DFT results

According to r2SCAN ΔSCF on r2SCAN+rVV10 geometries, a surface Hf atom (bonded to 4 F and 4 O; 2.2 Å below the adsorbate-free surface's top heavy atom) beside intact adsorbed dicobalt hexacarbonyl tert-butylacetylene on fluorinated (-111) facet of m-HfO<sub>2</sub> (θ_F = 18.3 nm⁻²) (at a coverage of 0.76/nm²) (remark: its lab check passed, but had no case like this; the surface is metastable, as it has a lower form; a bond of the surface opens; less sure, as electrons probably drifted into a level that the hole pulls down; less sure for a transition metal in a compound) has a ΔBE(Hf 4f7/2) vs. the substrate peak of 0.93 eV and a final-state component of the Hf 4f7/2 CLS (referenced to the substrate line) of 0.30 eV.